DFT results

coherent rutile TiO₂/ZrO₂ multilayer with periodic (001) stacking, 5 and 1 cation planes in turn, stress-free, space group Cmcm
functional: r2SCAN+rVV10
remark: not checked against measurements; the rutile cell can't hold a distortion that may lower it
mean bond length of Ti: 1.954 Å
shortest bond of Ti: 1.890 Å
effective coordination number of Ti: 5.8
largest displacement of Ti from its ideal site: 0.15 Å
mean bond length of Zr: 2.078 Å
shortest bond of Zr: 2.073 Å

monoclinic HfO₂, C_O, 3-coordinate O site, mean O–Hf bond length 2.08 Å, spin-only moments 1 μB (charge +5) and 0 μB (charge +4)
functional: DFT-r2SCAN
remark: it has rearranged away from the named sites; one charge is never the lowest (negative U); such values missed their lab check
relaxation energy (charge +4, from the geometry of charge +5): 2.90 eV

clean W(110), reaction [C4H9O3P]H* + HfCp2Me2 → [C4H9O3P]Hf(C5H5)2Me* + CH4 (HfCp2Me2 = bis(cyclopentadienyl)dimethylhafnium) at a full inhibitor layer of butylphosphonic acid (bound by BuPO3H2 → PC4H10O3* + ½ H2; 5.4 per nm²), less one molecule per cell,, 1.48 nm² supercell, gas pressure 10 Pa
functional: transition-state theory on optB88-vdW//r2SCAN+rVV10
remark: not checked against measurements; its electronic state is in doubt; the reference layer relaxed to a lower form; with estimated vibrations
Arrhenius activation energy of the reaction from the adsorbed state (250 °C): 1.61 eV
log10 of the rate constant of the reaction from the adsorbed state in s⁻¹ (250 °C): -5.5

Mn solute at the (101̄2)[12̄10] STGB in hcp Ru, substitutional at Ru site, 1.46 solute atoms/nm²
functional: LDA + Landauer transport
remark: the same calculation in r2SCAN missed its lab check on pure metals' clean boundaries; what a magnetic solute adds depends strongly on the functional; the functionals differ on the solute's moment; may not be converged; its magnetic state is unsure
specific resistance added to the clean boundary's: -0.010 fΩ m²
specific resistance: 0.529 fΩ m²
mean electron reflection probability: 47.9 %
Landauer conductance per area: 0.9067 ×10¹⁵ S/m²

amorphous In-Zn mixed oxide with a molar In-to-Zn ratio of 1:3, Zn atom (bonded to 4 O; 3.18 Å from the defect) at interstitial H (charge -1; as a hydroxyl; nearest metals Zn at 2.4 Å, In at 2.5 Å, Zn at 2.6 Å, In at 2.6 Å and Zn at 2.8 Å)
functional: DFT-r2SCAN
remark: not checked against measurements; a learned potential made the glass; metals trap two of the electrons, and in HSE06 such forms are almost never as stable as charge +1; includes a lasting rearrangement of the glass; without the cell's charged background, about 0.2 eV higher per unit of positive charge; with the core hole its sign may differ
initial-state Zn 1s binding-energy shift (relative to its element's mean in the defect-free film): -0.13 eV
initial-state Zn 1s binding-energy shift (relative to the same atom without the defect): 0.02 eV

monoclinic (P21/c) HfO2 with Mg on 3.12% of the cation sites and compensating vacancies on 1.56% of the O sites, clamped to the polar phase's (001) plane at +3% biaxial strain, in its own lowest orientation, one quasi-random Hf31MgO63 cell
functional: HSE06 on r2SCAN+rVV10 geometries
remark: not checked against measurements
energy relative to the polar Pca21 film: -123.3 meV per formula unit

amorphous Si₃N₄ with surface densities of 4.3 NH₂ and 4.3 NH per nm², reaction [C5H7O2]* + Ru(chd)(CO)3 → [C5H7O2]Ru(chd)(CO)2* + CO (Ru(chd)(CO)3 = tricarbonyl(1,3-cyclohexadiene)ruthenium) at a full inhibitor layer of acetylacetone (enol) (bound by Hacac + NH2* → C5H7O2* + NH3; 3.4 per nm²), less one molecule per cell,, 1.16 nm² supercell, gas pressure 10 Pa
functional: transition-state theory on rev-vdW-DF2//r2SCAN+rVV10
remark: not checked against measurements; a lower path may exist; from a constrained structure, not a true saddle; its edge-sharing tetrahedra may be unusually reactive; one patch of a glass that a learned potential made; the slab has a lower form; with estimated vibrations
Arrhenius activation energy of the reaction from the adsorbed state (250 °C): 1.86 eV
log10 of the rate constant of the reaction from the adsorbed state in s⁻¹ (250 °C): -4.4
log10 of the reverse rate constant in s⁻¹ (250 °C): 8.6
log10 of the reaction probability per collision (250 °C): -17.0

a-InGaZnO₄ (cooling rate 270 K/ps), O atom (neighbours In at 2.09 Å (which has 5 O), In at 2.20 Å (6 O), In at 2.36 Å (5 O), In at 2.50 Å (6 O); 3.47 Å from the defect) at an O vacancy holding one H (charge 0; as H on metal; the missing O was bonded to 1 In, 1 Ga and 2 Zn; nearest metals Zn at 1.7 Å, In at 2.1 Å, Ga at 2.3 Å, Zn at 2.4 Å and In at 3.4 Å)
functional: LAK on r2SCAN geometries
remark: not checked against measurements; a learned potential made the glass; it may ionize in a larger cell; this form is never the stable one in HSE06
isotropic ¹⁷O hyperfine coupling: -46.2 MHz
principal ¹⁷O hyperfine value (smallest in size): -38.1 MHz
principal ¹⁷O hyperfine value (middle in size): -38.3 MHz
principal ¹⁷O hyperfine value (largest in size): -62.1 MHz